Q: What does r2SCAN-L give for Bi5As4Se (space group Immm) (on the lattice of Bi5As4Te)?
A: The density of electronic states g(E) within roughly 0.2 eV on either side of the Fermi level is 0.409 states/eV per atom.

Task: estimate the HSE06 hybrid DFT result for Sc2FeCo3 (space group R-3m, No. 166) ((0001) in-plane biaxial strain of +0.8%).
Answer: density of electronic states g(E) within roughly 0.2 eV on either side of the Fermi level 0.339 states/eV per atom, electron spin polarization in an energy window around E_F -31.06 % and maximum local spin moment 2.865 μB